DFT results

According to r2SCAN, Y2Cu2In (P4/mbm) has a smallest principal plasma frequency of 3.27 eV, an intraband plasma frequency maximised over crystal directions of 4.97 eV, a square root of the Fermi-surface average of v_F² of 3.84 10⁵ m/s, a bulk resistivity times mean free path, ρ0λ of 13.4 10⁻¹⁶ Ω m², a best-axis ρλ product of 9.2 10⁻¹⁶ Ω m² and a ρ0λ along the worst transport axis of 17.4 10⁻¹⁶ Ω m².
According to r2SCAN, CaBe2Ge2-type NdNi2As2 has a smallest principal plasma frequency of 3.08 eV, an intraband plasma frequency maximised over crystal directions of 4.25 eV, a square root of the Fermi-surface average of v_F² of 5.39 10⁵ m/s, a bulk resistivity times mean free path, ρ0λ of 18.4 10⁻¹⁶ Ω m², a best-axis ρλ product of 15.1 10⁻¹⁶ Ω m² and a ρ0λ along the worst transport axis of 32.5 10⁻¹⁶ Ω m².
According to PBE, Ba4CdGe6 (P-6m2) has a smallest principal plasma frequency of 1.46 eV, an intraband plasma frequency maximised over crystal directions of 2.49 eV, a square root of the Fermi-surface average of v_F² of 2.88 10⁵ m/s, a bulk resistivity times mean free path, ρ0λ of 45.6 10⁻¹⁶ Ω m², a best-axis ρλ product of 27.1 10⁻¹⁶ Ω m² and a ρ0λ along the worst transport axis of 69.2 10⁻¹⁶ Ω m².
According to r2SCAN, trigonal Ba1 Ca1 Cu2 P2 (P-3m1, No. 164) has a smallest principal plasma frequency of 0.66 eV, an intraband plasma frequency maximised over crystal directions of 1.73 eV, a square root of the Fermi-surface average of v_F² of 3.15 10⁵ m/s, a bulk resistivity times mean free path, ρ0λ of 85.0 10⁻¹⁶ Ω m², a best-axis ρλ product of 62.6 10⁻¹⁶ Ω m² and a ρ0λ along the worst transport axis of 297.5 10⁻¹⁶ Ω m².
At the PBE level, tetragonal Fe2 Mn2 N1 (P4/mmm, No. 123) shows a smallest principal plasma frequency of 2.32 eV, an intraband plasma frequency maximised over crystal directions of 2.90 eV, a square root of the Fermi-surface average of v_F² of 2.13 10⁵ m/s, a bulk resistivity times mean free path, ρ0λ of 15.4 10⁻¹⁶ Ω m², a best-axis ρλ product of 14.0 10⁻¹⁶ Ω m² and a ρ0λ along the worst transport axis of 19.2 10⁻¹⁶ Ω m².
At the r2SCAN+rVV10 level, monoclinic C1 I1 Y1 (C2/m, No. 12) shows a smallest principal plasma frequency of 0.59 eV, an intraband plasma frequency maximised over crystal directions of 4.24 eV, a square root of the Fermi-surface average of v_F² of 4.87 10⁵ m/s, a bulk resistivity times mean free path, ρ0λ of 33.3 10⁻¹⁶ Ω m², a best-axis ρλ product of 17.5 10⁻¹⁶ Ω m² and a ρ0λ along the worst transport axis of 335.8 10⁻¹⁶ Ω m².
According to r2SCAN, SrHgSi (Imma) has a smallest principal plasma frequency of 3.20 eV, an intraband plasma frequency maximised over crystal directions of 4.44 eV, a square root of the Fermi-surface average of v_F² of 6.51 10⁵ m/s, a bulk resistivity times mean free path, ρ0λ of 21.7 10⁻¹⁶ Ω m², a best-axis ρλ product of 18.0 10⁻¹⁶ Ω m² and a ρ0λ along the worst transport axis of 31.6 10⁻¹⁶ Ω m².
At the PBEsol level, cubic C4 Sc1 Ta3 (Pm-3m, No. 221) shows a smallest principal plasma frequency of 6.21 eV, an intraband plasma frequency maximised over crystal directions of 6.21 eV, a square root of the Fermi-surface average of v_F² of 7.93 10⁵ m/s, a bulk resistivity times mean free path, ρ0λ of 10.2 10⁻¹⁶ Ω m², a best-axis ρλ product of 10.2 10⁻¹⁶ Ω m² and a ρ0λ along the worst transport axis of 10.2 10⁻¹⁶ Ω m².
According to r2SCAN, tetragonal Cu2 La1 Si2 (I4/mmm, No. 139) has a smallest principal plasma frequency of 4.94 eV, an intraband plasma frequency maximised over crystal directions of 5.04 eV, a square root of the Fermi-surface average of v_F² of 7.56 10⁵ m/s, a bulk resistivity times mean free path, ρ0λ of 15.4 10⁻¹⁶ Ω m², a best-axis ρλ product of 13.8 10⁻¹⁶ Ω m² and a ρ0λ along the worst transport axis of 16.4 10⁻¹⁶ Ω m².
At the r2SCAN level, tetragonal Ir1 Sn2 (I4/mcm, No. 140) shows a smallest principal plasma frequency of 4.14 eV, an intraband plasma frequency maximised over crystal directions of 5.59 eV, a square root of the Fermi-surface average of v_F² of 8.15 10⁵ m/s, a bulk resistivity times mean free path, ρ0λ of 16.3 10⁻¹⁶ Ω m², a best-axis ρλ product of 14.5 10⁻¹⁶ Ω m² and a ρ0λ along the worst transport axis of 21.8 10⁻¹⁶ Ω m².
According to r2SCAN, tetragonal Li1 Lu1 Pd2 (P4/mmm, No. 123) has a smallest principal plasma frequency of 4.12 eV, an intraband plasma frequency maximised over crystal directions of 4.39 eV, a square root of the Fermi-surface average of v_F² of 7.04 10⁵ m/s, a bulk resistivity times mean free path, ρ0λ of 22.4 10⁻¹⁶ Ω m², a best-axis ρλ product of 19.3 10⁻¹⁶ Ω m² and a ρ0λ along the worst transport axis of 24.3 10⁻¹⁶ Ω m².
According to r2SCAN+rVV10, NaTh2S6 (Pmm2) has a smallest principal plasma frequency of 0.01 eV, an intraband plasma frequency maximised over crystal directions of 4.67 eV, a square root of the Fermi-surface average of v_F² of 11.78 10⁵ m/s, a bulk resistivity times mean free path, ρ0λ of 80.3 10⁻¹⁶ Ω m², a best-axis ρλ product of 26.8 10⁻¹⁶ Ω m² and a current spin polarisation (positive for majority spin) of 0.0 %.